Calculated properties

Compound & System & Functional & Remark & Result \\
\hline
Ge in place of one Si atom 0.3 Å below the Si-terminated C49-TiSi2(021) surface & axes a < c < b & r2SCAN+rVV10 on rescaled rev-vdW-DF2 geometries & the same calculation in rev-vdW-DF2 missed its lab check on pure metals; the real surface would probably be partly covered by its own adatoms & substitution energy (Ge taken from solid Ge, Si returned to solid Si) -0.30 eV; segregation energy (from the like site 5.1 Å deep, negative if this site is favored) -0.57 eV \\
H in place of one Al atom in the top plane of the Al-terminated γ-TiAl(110) surface & indices of the four-atom cell, H sits at the side of the vacancy, whose formation is included & RPBE on rescaled rev-vdW-DF2 geometries & the same calculation in rev-vdW-DF2 missed its lab check on pure metals & substitution energy (H taken from gaseous ½ H2, Al returned to solid Al) 0.78 eV; segregation energy (from the like site 5.5 Å deep, negative if this site is favored) -1.33 eV \\
Zr substituting for one Ru atom 0.8 Å beneath the stepped Ru(10-15) surface & - & r2SCAN+rVV10 on rescaled rev-vdW-DF2 geometries & the same calculation in rev-vdW-DF2 missed its lab check on pure metals & substitution energy (Zr taken from solid Zr, Ru returned to solid Ru) -1.90 eV; segregation energy (from the like site 3.9 Å deep, negative if this site is favored) -1.25 eV \\
Ir in place of one Mo atom 4.6 Å below the Si-terminated hexagonal MoSi2(10-11) surface & - & RPBE on rescaled rev-vdW-DF2 geometries & the same calculation in rev-vdW-DF2 missed its lab check on pure metals & substitution energy (Ir taken from solid Ir, Mo returned to solid Mo) 0.58 eV \\
single Hf-for-Si substitution 1.6 Å under the mixed Ni–Si termination of NiSi(010) & axes b < a < c & r2SCAN+rVV10 on rescaled rev-vdW-DF2 geometries & the same calculation in rev-vdW-DF2 missed its lab check on pure metals; metastable, as a structure with a displaced host atom lies lower & substitution energy (Hf taken from solid Hf, Si returned to solid Si) 0.36 eV; segregation energy (from the like site 5.0 Å deep, negative if this site is favored) -0.46 eV \\
single Zr-for-Ti substitution 0.8 Å under the mixed Si–Ti termination of TiSi(210) & axes b < c < a & RPBE on rescaled rev-vdW-DF2 geometries & the same calculation in rev-vdW-DF2 missed its lab check on pure metals & substitution energy (Zr taken from solid Zr, Ti returned to solid Ti) -0.21 eV; segregation energy (from the like site 5.1 Å deep, negative if this site is favored) -0.14 eV \\
ferromagnetic Ni(100) slab with one Hf-for-Ni substitution 1.7 Å below the surface & - & RPBE on rescaled rev-vdW-DF2 geometries & the same calculation in rev-vdW-DF2 missed its lab check on pure metals & substitution energy (Hf taken from solid Hf, Ni returned to ferromagnetic solid Ni) -1.31 eV; segregation energy (from the like site 5.2 Å deep, negative if this site is favored) -0.16 eV \\
In substituted for one N atom 2.4 Å below the N-terminated ε-TaN(10-11) surface & - & rev-vdW-DF2 & this method missed its lab check on pure metals; metastable, as a structure with a displaced host atom lies over 1 eV lower & substitution energy (In taken from gaseous InH3 minus 3/2 H2, N returned to gaseous NH3 minus 3/2 H2) 7.63 eV \\
Si-for-Ti substitution at one site 4.2 Å below the TiN(100) surface & - & r2SCAN+rVV10 on rescaled rev-vdW-DF2 geometries & the same calculation in rev-vdW-DF2 missed its lab check on pure metals; run without spin, though it may be magnetic & substitution energy (Si taken from solid Si, Ti returned to solid Ti) 4.12 eV \\
Ir in place of one Rh atom 4.3 Å below the Rh(111) surface & - & BEEF-vdW on rescaled rev-vdW-DF2 geometries & the same calculation in rev-vdW-DF2 missed its lab check on pure metals & substitution energy (Ir taken from solid Ir, Rh returned to solid Rh) -0.06 eV \\
amorphous Ru50Zr50 with one Zr atom replaced by Li & mean over sites & r2SCAN & not checked against measurements; a learned potential made the glass; only 1 site gave a value & substitution energy (against bulk Li and bulk Zr) 1.75 eV \\
Hf_Mo defect 2.5 Å below the Mo(111) surface & - & RPBE on rescaled rev-vdW-DF2 geometries & the same calculation in rev-vdW-DF2 missed its lab check on pure metals & substitution energy (Hf taken from solid Hf, Mo returned to solid Mo) 0.04 eV; segregation energy (from the like site 5.2 Å deep, negative if this site is favored) 0.11 eV \\
amorphous W36Si14N50 with one W atom replaced by Sn & mean over sites & RPBE on r2SCAN geometries & not checked against measurements; a learned potential made the glass; the glass settled further at some sites & substitution energy (against bulk Sn and bulk W) 1.57 eV \\
amorphous Ru72B28 with one Ru atom replaced by Pd & mean over sites & r2SCAN & not checked against measurements; a learned potential made the glass & substitution energy (against bulk Pd and bulk Ru) 0.37 eV \\
amorphous Ta75Si25 with one Ta atom replaced by Pd & mean over sites & r2SCAN & not checked against measurements; a learned potential made the glass & substitution energy (against bulk Pd and bulk Ta) -0.33 eV \\
Na on Ti's site in amorphous Ru50Ti50 & mean over sites & r2SCAN & not checked against measurements; a learned potential made the glass; only 1 site gave a value & substitution energy (against bulk Na and bulk Ti) 3.28 eV \\
amorphous Ta75Si25 with one Ta atom replaced by In & mean over sites & RPBE on r2SCAN geometries & not checked against measurements; a learned potential made the glass & substitution energy (against bulk In and bulk Ta) 1.45 eV \\
TaSi2(10-12) slab with one Rh atom substituted at the Ta site 4.2 Å below its Si-terminated surface & - & BEEF-vdW on rescaled rev-vdW-DF2 geometries & the same calculation in rev-vdW-DF2 missed its lab check on pure metals & substitution energy (Rh taken from solid Rh, Ta returned to solid Ta) 0.91 eV \\
niobium incorporated at one Si lattice site 2.7 Å beneath the IrSi(011) surface (Si-terminated) & axes b < a < c & rev-vdW-DF2 & this method missed its lab check on pure metals; a whole plane shifted sideways, so it may depend on the slab's size & substitution energy (Nb taken from solid Nb, Si returned to solid Si) 0.76 eV \\
amorphous Ta50N32O18 with one Ta atom replaced by Re & mean over sites & r2SCAN & not checked against measurements; a learned potential made the glass & substitution energy (against bulk Re and bulk Ta) 1.36 eV \\
single Mg-for-Ti substitution 5.1 Å under the mixed Si–Ti termination of Ti5Si3(0001) & - & r2SCAN+rVV10 on rescaled rev-vdW-DF2 geometries & the same calculation in rev-vdW-DF2 missed its lab check on pure metals; the slab may have a lower magnetic state & substitution energy (Mg taken from solid Mg, Ti returned to solid Ti) 1.47 eV \\
single Ta-for-Si substitution 1.9 Å under the mixed Co–Si termination of CoSi2(110) & - & BEEF-vdW on rescaled rev-vdW-DF2 geometries & the same calculation in rev-vdW-DF2 missed its lab check on pure metals & substitution energy (Ta taken from solid Ta, Si returned to solid Si) 0.32 eV; segregation energy (from the like site 3.8 Å deep, negative if this site is favored) -0.22 eV \\
Nb_W defect 5.1 Å beneath the Si-terminated surface of tetragonal WSi2(112) & - & r2SCAN+rVV10 on rescaled rev-vdW-DF2 geometries & the same calculation in rev-vdW-DF2 missed its lab check on pure metals & substitution energy (Nb taken from solid Nb, W returned to solid W) -0.30 eV \\
amorphous Cu50Ta50 with one Cu atom replaced by Zr & mean over sites & RPBE on r2SCAN geometries & not checked against measurements; a learned potential made the glass; only 2 sites gave a value & substitution energy (against bulk Zr and bulk Cu) 0.59 eV \\